[PET-OMat-S (machine-learned potential)] Cu2SiSe3 (Imm2, orthorhombic): polycrystalline shear modulus in the Voigt-Reuss-Hill approximation = 27.27 GPa, isotropic Young's modulus in the Voigt–Reuss–Hill (VRH) scheme = 71.65 GPa, Voigt-Reuss-Hill Poisson ratio ν_VRH = 0.314, longitudinal acoustic velocity (polycrystalline average) = 4.447 km/s, speed of sound (shear waves, polycrystal) = 2.316 km/s, Debye temperature from elastic wave velocities = 278.1 K
[Hartree-Fock] AgSrPO4 (Cmcm, orthorhombic): polycrystalline shear modulus in the Voigt-Reuss-Hill approximation = 32.92 GPa, isotropic Young's modulus in the Voigt–Reuss–Hill (VRH) scheme = 86.07 GPa, highest Γ-point phonon frequency of the simulation cell = 1183 cm^-1, Voigt-Reuss-Hill Poisson ratio ν_VRH = 0.307, longitudinal acoustic velocity (polycrystalline average) = 5.062 km/s, speed of sound (shear waves, polycrystal) = 2.670 km/s
[r²SCAN] ZnBeSeTe (R3m, rhombohedral), +3% uniaxial strain along [1-100]: average volume per atom = 23.0 A^3/atom
[HLE17] Hf2PbSrO6 (Imm2, orthorhombic): calculated E_g = 4.11 eV
[OFR2] ordered YP0.75Sb0.25 (Cmmm, orthorhombic): enthalpy of formation = -1.62 eV per atom
[PBEsol] InK2RbCl4 (P2/m, monoclinic), -0.75% biaxial strain in the (001) plane: lowest zone-centre optic mode frequency (negative when imaginary) = 36.56 cm^-1, average high-frequency dielectric constant = 2.936, mean long-wavelength refractive index = 1.714
[HSE06] Mn2BaP2O (P4/mmm, tetragonal): calculated E_g = 0.00 eV
[PBEsol] ordered In0.25Ga0.5Al0.25Sb (Cm, monoclinic): lowest zone-centre optic mode frequency (negative when imaginary) = 35.64 cm^-1
[PBEsol] Sn7S5Se2 (R-3m, rhombohedral): single-crystal elastic constant C44 = 51.81 GPa, Voigt-Reuss-Hill Poisson ratio ν_VRH = 0.273, longitudinal acoustic velocity (polycrystalline average) = 4.267 km/s, speed of sound (shear waves, polycrystal) = 2.384 km/s, Debye temperature from elastic wave velocities = 272.5 K
[PBEsol] ordered In0.2Sc0.2Al0.6N (R3m, rhombohedral), -1.2% uniaxial strain along [0001]: calculated E_g = 1.65 eV
[r2SCAN+rVV10] Bi4SnS7 (P-3m1, trigonal), -2.4% uniaxial strain along [11-20] (remark: without LO-TO splitting): top zone-centre optical mode = 272 cm^-1
[rMS-RPBEl] PbHf4SiAs6 (I-42m, tetragonal): average volume per atom = 19.3 A^3/atom
[PET-OMAD-S (machine-learned potential)] Ca4TeSeF4 (Cmmm), +2% biaxial strain in the (001) plane: average volume per atom = 18.4 A^3/atom
[HSE06] Pb2GeSn (Pmm2), at 4.5 GPa: N(E) within ~0.2 eV of E_F = 0.136 states/eV per atom
[PBEsol] AlAu2Ag2 (C2/m, monoclinic): average volume per atom = 16.4 A^3/atom
[PBEsol+SOC] AlNi3Ti2 (P4/mmm, tetragonal): calculated E_g = 0.00 eV